First-principles data

According to PBEsol on HSE06 geometries, the Fe_Ga-Zn_Ga associate in wurtzite GaN (charge 0, spin 2, about C1 symmetry, nucleus: Ga with 4 N at 1.94 to 1.98 Å, 3.2 Å from the atom with the most spin) (remark: the isotropic part lacks core polarization) has a gallium-69 contact hyperfine constant of 14.9 MHz and a Ga-69 dipolar hyperfine constant A_dip (A∥ = A_iso + 2A_dip) of 1.75 MHz. According to DD-PBE0 on HSE06 geometries, the Hf_Ga-V_Ga associate in monoclinic Ga2O3 (charge 0, spin 1, on the Ga site with 4 O at a mean 1.84 Å and the Ga site with 4 O at a mean 1.84 Å, about C2h symmetry, nucleus: Ga with 4 O at 1.82 to 1.86 Å, 4.28 Å from the atom with the most spin, mean of 2 alike) (remark: the isotropic part lacks core polarization) has a gallium-69 contact hyperfine constant of -2.03 MHz and a Ga-69 dipolar hyperfine constant A_dip (A∥ = A_iso + 2A_dip) of 0.12 MHz.